According to rev-vdW-DF2, the reaction MoCp2Cl2* + B* → MoCp2Cl* + BCl* on Mo(110) (remark: the barrier may be far too high, as the path may not begin at the reactant's lowest pose) has a molybdenum-chlorine distance in the activated complex (bond being broken) of 2.69 Å, a ν_imag of the transition state (magnitude, slab frozen) of 130 cm⁻¹, a Q_ads^TS (Bader, net) of -1.79 e and a zero-point energy contribution to the forward activation barrier of 0.03 eV.